Calculated properties

According to HSE06 on r2SCAN geometries, an O atom (bonded to 1 In and 3 Zn; 2.51 Å from the defect) at an O vacancy (charge 0; the missing O was bonded to 1 Ga and 2 Zn; nearest metals Ga at 1.4 Å, Zn at 1.5 Å, Zn at 2.1 Å, Zn at 3.1 Å and In at 3.5 Å) in amorphous In-Ga-Zn oxide (In:Ga:Zn = 2:1:3) (remark: such values missed their lab check; a learned potential made the glass) has a ¹⁷O QCC (C_Q) of -2.29 MHz.